[r2SCAN] MgSnN2 (Pna21), (100) surface, 14.8 Å film: ionization potential = 4.83 eV
[r2SCAN] copper indium disulfide (Pna2₁, orthorhombic), (010) face, 7.7 Å slab: electron affinity = 4.26 eV [experiment: CuInS2 (chalcopyrite, I-42d): electron affinity 4.04 eV]
[HSE06] TaMo (Pmmm, orthorhombic): density of states within about 0.2 eV of the Fermi level = 0.544 states/eV per atom
[r2SCAN] Ga₃BN₃P (P3m1, trigonal), v(Ga) (q = 0) defect (site 3 of 3), 32 atoms per supercell: mean outward shift of the defect site's first shell of neighbours = 0.148 Å, largest shift of a host atom = 0.170 Å
[LAK] palladium (Fm-3m, cubic), Pt(Pd) defect, 1 out of 27 (remark: doubtful: it includes the strain energy of another functional's geometry): substitution energy = -0.11 eV
[SevenNet-l3i5 (machine-learned potential)] Hf₄AuSnN₂ (P-6m2, hexagonal): lowest optical phonon at the zone centre (negative if imaginary) = 40.68 cm⁻¹
[HSE06] Sb₂Se₂Te (R3m, rhombohedral), Be(Sb) defect (next to 3 Se and 3 Te), dopant: Be, 7.14%: theoretical widest gap near the Fermi level = 0.578 eV, theoretical gap between filled and empty levels = 0.000 eV
[PET-OMat-S (machine-learned potential)] MgPb₄S₂Se₃ (R3m, rhombohedral): formation energy = -0.68 eV per atom